First-principles data

baddeleyite-type HfO2, complex of Sn at the Hf position and the Li interstitial, charge 0, spin 1/2, about C1 symmetry, nucleus: Hf with 7 O at 2.03 to 2.27 Å, 3.94 Å from the atom with the most spin by hybrid DFT (HSE06) (remark: this charge is never the stable one) -> net spin on the atom (in its Voronoi cell) 0.012 electrons, net d spin on the atom (in its PAW sphere) 0.013 electrons
rutile TiO2 (P4_2/mnm), complex of Ga at the Ti position and an O vacancy defect, charge 0, spin 1/2, about C1 symmetry, nucleus: Ti with 6 O at 2.00 to 2.02 Å, with the most spin by PBEsol on HSE06 geometries (remark: the defect's images may have set the spin's place) -> net spin on the atom (in its Voronoi cell) 0.384 electrons
4H-SiC, complex of vanadium at the Si position and the H interstitial, 4H polytype, charge +1, spin 1/2, on the quasi-cubic site of Si, about C1 symmetry, nucleus: C with 3 Si at 1.87 to 1.91 Å and 1 V at 1.89 Å, 1.89 Å from the atom with the most spin by r²SCAN on HSE06 geometries -> net spin on the atom (in its Voronoi cell) -0.039 electrons
diamond cubic Si, complex of an Au substitutional and an In substitutional, charge 0, spin 1, about C3v symmetry, nucleus: Au with 3 Si at 2.40 to 2.41 Å and 1 In at 2.75 Å, part of the defect and with the most spin by DD-PBE0 on HSE06 geometries (remark: the ground state is unsure) -> net spin on the atom (in its Voronoi cell) 0.281 electrons
ordered Hf0.5Zr0.5O2 (Pc), complex of Y at the Zr position and the H interstitial, polar orthorhombic phase, Hf and Zr in alternate (001) planes, charge +1, spin 1/2, about C1 symmetry, nucleus: Hf with 7 O at 2.05 to 2.22 Å, 2.15 Å from the atom with the most spin by r²SCAN on HSE06 geometries (remark: a lower, rearranged state exists) -> net spin on the atom (in its Voronoi cell) -0.017 electrons
wurtzite GaN (P63mc), interstitial W, charge +2, spin 1, about Cs symmetry, nucleus: Ga with 4 N at 1.92 to 1.97 Å, 3.29 Å from the atom with the most spin, mean of 2 alike by PBEsol on HSE06 geometries -> net spin on the atom (in its Voronoi cell) 0.015 electrons
zinc-blende GaP (F-43m), complex of a P vacancy defect and the H interstitial, charge -1, spin 1/2, about Cs symmetry, nucleus: Ga with 4 P at 2.36 to 2.37 Å, 3.96 Å from the atom with the most spin, mean of 2 alike by r²SCAN on HSE06 geometries -> net spin on the atom (in its Voronoi cell) 0.019 electrons
β-Si3N4, complex of C at the Si position and Ti at the Si position, charge -1, spin 1/2, about Cs symmetry, nucleus: Si with 4 N at 1.68 to 1.76 Å, 3.01 Å from the atom with the most spin, mean of 2 alike by hybrid DFT (HSE06) -> net spin on the atom (in its Voronoi cell) 0.009 electrons, net s spin on the atom (in its PAW sphere) 0.001 electrons, net p spin on the atom (in its PAW sphere) 0.001 electrons, net d spin on the atom (in its PAW sphere) 0.002 electrons
HfSiO4 (I41/amd), B on Si's site next to F on O's site, charge +1, spin 1/2, about Cs symmetry, nucleus: Hf with 8 O at 2.04 to 2.38 Å, 2.38 Å from the atom with the most spin by hybrid DFT (HSE06) -> net spin on the atom (in its Voronoi cell) -0.006 electrons, net p spin on the atom (in its PAW sphere) -0.001 electrons, net d spin on the atom (in its PAW sphere) -0.005 electrons
rutile SnO2 (P4_2/mnm), Cd at the Sn position, charge -1, spin 1/2, about C2h symmetry, nucleus: Sn with 6 O at 2.04 to 2.07 Å, 2.04 Å from the atom with the most spin, mean of 2 alike by PBEsol on HSE06 geometries -> net spin on the atom (in its Voronoi cell) 0.000 electrons
monoclinic ZrO2 (P21/c), Hf on Zr's site next to interstitial O, charge +1, spin 1/2, about C1 symmetry, nucleus: Hf with 8 O at 2.04 to 2.81 Å, part of the defect, 2.81 Å from the atom with the most spin by hybrid DFT (HSE06) (remark: this charge is never the stable one) -> net spin on the atom (in its Voronoi cell) -0.002 electrons, net p spin on the atom (in its PAW sphere) 0.001 electrons, net d spin on the atom (in its PAW sphere) -0.004 electrons
zinc-blende GaAs, complex of Te at the As position and a Ga vacancy defect, charge -1, spin 1/2, about Cs symmetry, nucleus: As with 3 Ga at 2.45 Å, with the most spin by PBEsol on HSE06 geometries (remark: sensitive to the k-mesh) -> net spin on the atom (in its Voronoi cell) 0.297 electrons
alpha-Al2O3 (R-3c), Sc at the Al position, charge +1, spin 1/2, about C1 symmetry, nucleus: Sc with 6 O at 1.98 to 2.12 Å, part of the defect, 4.29 Å from the atom with the most spin by PBEsol on HSE06 geometries -> net spin on the atom (in its Voronoi cell) 0.002 electrons
A-La2O3, complex of Si at the La position and the O self-interstitial, charge +2, spin 1/2, about Cs symmetry, nucleus: La with 7 O at 2.34 to 2.77 Å, 4.77 Å from the atom with the most spin by r²SCAN on HSE06 geometries -> net spin on the atom (in its Voronoi cell) 0.001 electrons
diamond-cubic Ge (Fd-3m), Pt substitutional, at the measured lattice, charge +1, spin 1/2, about C3v symmetry, nucleus: Ge with 4 Ge at 2.45 Å, 7.97 Å from the atom with the most spin, mean of 3 alike by DD-PBE0 on HSE06 geometries (remark: sensitive to the k-mesh) -> net spin on the atom (in its Voronoi cell) 0.013 electrons
zinc-blende SiGe (F-43m), Ga on Si's site next to a vacancy of Si, an ordered alloy, charge 0, spin 1/2, about C1 symmetry, nucleus: Si with 4 Ge at 2.39 to 2.42 Å, 6.0 Å from the atom with the most spin by PBEsol on HSE06 geometries -> net spin on the atom (in its Voronoi cell) 0.023 electrons
zinc-blende InP (F-43m), P on In's site next to a vacancy of In, charge 0, spin 1/2, about Cs symmetry, nucleus: P with 3 In at 2.51 to 2.53 Å, 3.92 Å from the atom with the most spin, mean of 2 alike by r²SCAN on HSE06 geometries (remark: a lower, rearranged state exists) -> net spin on the atom (in its Voronoi cell) 0.029 electrons
diamond (C), Zn substitutional, charge -1, spin 1/2, about C3v symmetry, nucleus: C with 4 C at 1.53 to 1.55 Å, 5.28 Å from the atom with the most spin, mean of 3 alike by r²SCAN on HSE06 geometries -> net spin on the atom (in its Voronoi cell) 0.009 electrons
cubic Y2O3 (Ia-3), complex of Hf at the Y position and the H interstitial, charge +1, spin 1/2, on the Y site with 6 O at a mean 2.28 Å, about C1 symmetry, nucleus: Hf with 6 O at 2.11 to 2.12 Å, part of the defect, 4.42 Å from the atom with the most spin by r²SCAN on HSE06 geometries (remark: this charge is never the stable one) -> net spin on the atom (in its Voronoi cell) 0.001 electrons
beta-Ga2O3 (C2/m), In on Ga's site next to Zn on Ga's site, charge 0, spin 1/2, on the Ga site with 4 O at a mean 1.84 Å and the Ga site with 6 O at a mean 2.00 Å, about Cs symmetry, nucleus: Ga with 6 O at 1.88 to 2.10 Å, 4.35 Å from the atom with the most spin, mean of 2 alike by r²SCAN on HSE06 geometries -> net spin on the atom (in its Voronoi cell) 0.000 electrons